Computed values

* layered Ruddlesden-Popper perovskite Ca3Hf2O7, (001) film at +2% biaxial strain, space group Cmc21: HSE06 on r²SCAN+rVV10 geometries (remark: not checked against measurements) computed band gap 6.0 eV
* orthorhombic nickel monophosphide (NiP) [Pbca], r²SCAN geometry, a < c < b setting: LAK Sharvin conductance per unit area through the (111) plane 0.257 ×10¹⁵ S/m²
* aqueous conversion of [Ta(C3H7NO2)(OH)5] (octahedral, singlet, ligand bound by 1 carboxyl O, protonated at amine N) to [TaO(C3H7NO2)(OH)3(H2O)] (octahedral, singlet, ligand bound by 1 carboxyl O, protonated at amine N), balanced by liquid water; ligand, in any protonation state: β-alaninate: r²SCAN-D4/SMD//B3LYP-D4 with no outer waters (remark: not checked against measurements) standard Gibbs energy difference (products − reactants) at 25 °C 5.2 kJ mol⁻¹
* C vacancy near the interface of SiO2 on 4H-SiC(11-20), 0.8 Å into the 4H-SiC from interface 2, at a site bonded to 1 O + 3 Si: HSE (remark: one site in one model; the defect moves or rebonds away from this site; includes a wider rearrangement of the stack; a charge may be bound only by the small cell; an unsure charge correction; this method missed its lab check) thermodynamic transition level ε(0/-3) relative to the 4H-SiC valence band maximum 2.79 eV, thermodynamic charge-transition level ε(0/-3) below the conduction-band minimum of 4H-SiC 0.35 eV, 0/-3 trap level above the valence band edge of amorphous SiO2 4.90 eV, E_C − E_t (0/-3, a-SiO2) 2.57 eV
* an isolated pair of neutral Ne and Mg atoms, lowest electronic state found, head-on collision, by centre-of-mass energy: scalar-relativistic PBE0 (remark: not checked against measurements) minimum approach distance at an energy of 1 eV 1.891 Å, minimum approach distance at an energy of 3 eV 1.529 Å, minimum approach distance at an energy of 10 eV 1.243 Å, minimum approach distance at an energy of 30 eV 1.017 Å, minimum approach distance at an energy of 100 eV 0.777 Å, minimum approach distance at an energy of 300 eV 0.514 Å
* gaseous PHMe, name: hydrido(methyl)phosphorus: CCSD(T)//ωB97X-D3(BJ) (remark: not checked against measurements) ionisation energy (vertical) 8.84 eV, adiabatic ionization potential 8.70 eV, vertical EA 0.81 eV, adiabatic electron affinity E_ea 0.88 eV, anion vertical detachment energy 0.89 eV
* InGaZnO4 with an amorphous structure, O atom (neighbours Zn at 1.97 Å (which has 4 O), Zn at 1.98 Å (5 O), Zn at 1.98 Å (4 O), Zn at 2.02 Å (4 O); 3.22 Å from the defect) at an O vacancy holding one H (charge 0; as H on metal; the missing O was bonded to 2 Ga and 1 Zn; nearest metals Ga at 1.9 Å, Zn at 2.5 Å, Ga at 2.9 Å, Ga at 3.0 Å and In at 3.6 Å): r²SCAN (remark: not checked against measurements; a learned potential made the glass; this form is never the stable one in HSE06) ¹⁷O a_iso -54.6 MHz, ¹⁷O HFC tensor principal value of least magnitude -43.8 MHz, principal ¹⁷O hyperfine coupling constant of intermediate magnitude -44.1 MHz, largest-magnitude principal value of the ¹⁷O hyperfine tensor -75.9 MHz
* Ru(0001), with a full layer of H in fcc hollows, surface Ru atom (bonded to 2 H and 9 Ru; level with the adsorbate-free surface's top heavy atom) beside intact adsorbed Hf(NMe2)4, coverage 0.99 per nm²: PBEsol ΔSCF on r²SCAN+rVV10 geometries (remark: its lab check passed, but had no case like this; partly dissociated, with a bond stretched by over 18%; a bond of the surface opens) Ru 3d5/2 binding energy (referenced to the Fermi level, calibrated to one measured line) 279.71 eV, Ru 3d5/2 relative binding energy (substrate line set to zero) -0.28 eV
* Pt(111)/w-Al0.67Sc0.33N(0001)/Pt(111) capacitor in short circuit, 8 cation planes thick, ordered alloy with zigzag chains of the rarer cation, fcc Pt strained to fit the film, abrupt single-domain model, with 1/3 N removed for each outermost cation at its top interface, polarized away from the top interface: PBEsol on r²SCAN+rVV10 geometries (remark: the same calculation in HSE06 missed its lab check) electron SBH at the interface on the tail side of the polarization vector 1.34 eV, n-type SBH (polarization into the interface) 1.89 eV, Schottky barrier for holes Φ_Bp (P away from the contact) 1.53 eV, hole barrier height for polarization directed toward the interface 0.99 eV
* In-Ga-O in the amorphous phase (In:Ga at. ratio 3:1), In atom (bonded to 6 O at 2.10 to 2.34 Å), pristine structure from quench run 3: r²SCAN with semicore states (remark: such values missed their lab check, which had only other elements; a learned potential made the glass) C_Q(¹¹⁵In) -222 MHz
* a shorted capacitor of wurtzite AlN (0001) between Al(111) electrodes, 6 cation planes thick, fcc Al strained to fit the film, abrupt single-domain model: PBEsol with a finer k-mesh on r²SCAN+rVV10 geometries (remark: the same calculation in r2SCAN+rVV10 missed its lab check; the film is so thin that its interfaces distort its middle; an electrode reconstructed; includes any change in the interface's bonding) electron barrier change ΔΦ_n upon polarization switching (away from the electrode minus toward it) -0.09 eV
* reaction Al(N(CH3)2)2(CH3)* → Al(N(CH3)2)2* + CH3* on Al-terminated γ-TiAl(110): rev-vdW-DF2 (remark: this method puts whole depositions too far uphill) reaction energy at infinite separation of the adsorbed species 0.34 eV
* 3R-MoS2 [R3m], In on Mo's site: DD-RSH-CAM minimum In–S interatomic distance in charge state -3 2.54 Å, Δr(In) from the lattice site, q = -3 0.03 Å
* gas-phase dissociative ionization e⁻ + SiCl(NMe2)3 → SiCl(NMe2)2⁺ + NMe2 + 2 e⁻: PBE0-D3(BJ)//ωB97X-D3(BJ) (remark: not checked against measurements) E_th (thermochemical, 0 K) 9.84 eV
* *CH2CHCCH + *O → *CHCHCCH + *OH on Ir(211): RPBE//rev-vdW-DF2 (remark: not checked against measurements) reaction energy at infinite separation of the adsorbed species 0.23 eV
* amorphous 1:3:2 indium-gallium-zinc oxide, Ga atom (neighbours O at 1.80, 1.85, 1.85 and 1.88 Å; nearest metal In at 3.03 Å; 2.51 Å from the defect) at interstitial H (charge 0; as H on metal; nearest metals Zn at 1.6 Å, Ga at 2.5 Å, Zn at 2.8 Å, Ga at 3.0 Å and In at 3.2 Å): r²SCAN (remark: a learned potential made the glass; the structure isn't a minimum in HSE06; this method's Ga and In couplings were 30 to 70% too small in two measured radicals; the isotropic part lacks core polarization; this form is never the stable one in HSE06) ⁶⁹Ga Fermi-contact hyperfine constant -20.2 MHz, ⁶⁹Ga principal HFCC (smallest in magnitude) -19.6 MHz, intermediate-magnitude principal component of the gallium-69 hyperfine interaction -20.4 MHz, largest-magnitude ⁶⁹Ga A-tensor principal component -20.6 MHz
* wurtzite AlN:Mg,Hf (25 cation% Mg, 25 cation% Hf, substituted only in every second basal plane), variable-cell relaxation to zero stress, Al24Mg12Hf12N48 supercell: GGA-PBEsol (remark: the same calculation in r2SCAN+rVV10 missed its lab check) optical dielectric constant normal to the c-axis 5.62, ion-clamped dielectric constant parallel to c 5.94
* the gas-phase dissociation InH(OH)2⁺ (rearranged) → In(OH)2 + H⁺: ωB97M-V//ωB97X-D3(BJ) (remark: not checked against measurements) dissociation energy D_0 8.92 eV
* CH3CH2CH2CH adsorbed on Mo(110): rev-vdW-DF2 (remark: this method missed its lab check) formation energy with CH4(g) and H2(g) as reference states 1.72 eV
* BHF* on Pt(111): rev-vdW-DF2 total net Bader charge summed over the adsorbate atoms 0.35 e, work function change upon adsorption at one adsorbate per 1.29 nm² -0.03 eV, highest unscaled harmonic adsorbate frequency ω_max 2498 1/cm
* gaseous MoCl(OH)⁻, sextet, anion of: chloro(hydroxo)molybdenum: ωB97X-D3(BJ) r(Mo-Cl) 2.474 Å, r(Mo-O) 2.060 Å, Cl-Mo-O bond angle 173 deg
* beta-silicon nitride [P6_3/m], C_N center, N site with Si coordination number 3 and average bond distance 1.73 Å, supercell moment 0 μB for charge +1, 1 μB for charge 0: DD-r²SCAN (remark: such values missed their lab check) vertical photoluminescence energy for electron capture at charge +1 1.84 eV, vertical photoionization energy for electron emission from charge state 0 6.78 eV, vertical emission energy for recombination of a valence band hole with the defect in charge state 0 0.17 eV, vertical absorption energy for exciting a valence band electron to the defect at charge +1 5.11 eV
* amorphous 3:1:2 indium-gallium-zinc oxide, In atom (neighbours O at 2.07, 2.08, 2.13, 2.20, 2.30 and 2.57 Å; nearest metal Ga at 3.34 Å; 2.49 Å from the defect) at interstitial H (charge +1; as a hydroxyl; nearest metals Zn at 2.4 Å, In at 2.5 Å, In at 2.7 Å, Ga at 3.0 Å and In at 3.0 Å): r²SCAN (remark: such values missed their lab check, which had only other elements; a learned potential made the glass) C_Q(¹¹⁵In) -282 MHz, quadrupolar asymmetry parameter η_Q 0.85
* amorphous carbon-doped silicon oxide (SiCOH) with a methyl/Si molar ratio of one third (represented by Si30C10O55H30), reaction Si-O + H2O → Si-OH + H-O of one molecule with one Si-O bond, single site chosen for a low-energy transition state: bond length 1.64 Å, Si under attack with 3 O and 1 C neighbors, departing O with 2 Si neighbors and a bond angle of 124°: PBE0-D3(BJ) on r²SCAN+rVV10 geometries (remark: not checked against measurements; the glass is a bond-switching model) pre-reactive complex energy relative to the separated reactants (free molecule and empty glass) -0.47 eV